Relaxed structures from a DFT study of the aqueous cleavage of the Al-O bond of Al(OH)F(H2O)-OAl(OH)2(H2O) (a cluster model of Al2O3) by F⁻; 3 further explicit waters

They can include metastable forms and fragments. Learned potentials proposed many of the starting structures.

The products' complex (2 Al, 2 F, 13 H and 9 O atoms, charge -1, singlet), relaxed in B3LYP-D4 in a continuum of water:
26
pbc="F F F"
O -0.347 2.32 3.503
Al -0.433 1.293 2.086
O -1.511 -0.107 2.248
O -0.961 2.1 0.598
O 1.177 0.635 1.751
Al -0.313 -1.381 -1.456
O -1.747 -1.259 -0.071
O 1.066 -1.301 -2.688
F -0.271 -3.157 -1.277
F -1.656 -1.342 -2.629
O 0.957 -1.348 0.09
O 2.365 0.919 -2.289
O -0.228 0.591 -1.416
H -2.592 -0.952 -0.432
H 0.915 -2.144 0.64
H -1.864 2.442 0.552
H 1.558 -2.13 -2.748
H -1.642 -0.833 0.844
H -1.372 -0.719 2.983
H -1.144 2.797 3.772
H 0.668 0.938 -1.637
H 1.894 1.247 1.538
H 1.061 -0.559 0.719
H 2.018 -0.01 -2.485
H 2.976 0.811 -1.546
H -0.571 1.149 -0.65

The reactants' complex (2 Al, 2 F, 13 H and 9 O atoms, charge -1, singlet), relaxed in B3LYP-D4 in a continuum of water:
26
pbc="F F F"
O 0.322 -0.557 2.733
Al -0.789 0.519 1.868
O -0.17 2.172 1.739
O -2.445 0.528 2.411
O -0.593 -0.088 0.194
Al 0.981 -0.242 -0.881
O 0.579 -1.965 -1.311
O 1.993 -0.764 0.752
F 2.495 -0.125 -1.781
F -2.404 0.203 -1.645
O -0.057 0.484 -2.413
O 1.313 1.693 -0.377
O -2.012 -2.446 -1.925
H 0.635 -0.308 3.613
H 0.17 2.622 2.524
H -2.869 -0.322 2.593
H 2.799 -0.25 0.912
H 1.188 -2.348 -1.956
H 1.463 -0.738 1.614
H 2.245 1.946 -0.295
H -1.062 0.433 -2.228
H -1.398 -0.003 -0.388
H -2.318 -1.512 -1.866
H 0.84 2.012 0.452
H 0.139 1.41 -2.622
H -1.044 -2.353 -1.716

A reactant or product on its own (2 Al, 1 F, 7 H and 6 O atoms, singlet), relaxed in B3LYP-D4 in a continuum of water:
16
pbc="F F F"
O -1 1.851 -2.353
Al -0.448 0.942 -0.988
O -1.222 1.242 0.583
O -0.83 -0.848 -1.446
O 1.228 0.776 -0.595
Al 1.666 -0.395 0.583
O 1.044 -1.934 -0.01
O 0.589 0.142 2.018
F 3.252 -0.447 1.17
H -1.185 2.793 -2.247
H -2.177 1.147 0.697
H -1.735 -1.199 -1.412
H -0.213 -1.473 -0.929
H 0.951 -2.7 0.573
H 0.338 -0.478 2.723
H -0.259 0.581 1.633
